First-principles data

With rSCAN, we obtain for the (001) facet of Cs2MoO2S2 (No. 15) (13.1 Å film) a calculated direct band gap of 2.782 eV.